DFT results

Formula; Symmetry; System; Method; Shortest Ga-Sb distance (among the unstrained crystal's neighbours, at the highest stress) [Å]; Longest Ga-Sb distance (among the unstrained crystal's neighbours, at the highest stress) [Å]
gallium antimonide (GaSb); F-43m; under hydrostatic tension; r²SCAN; 3.03; 3.03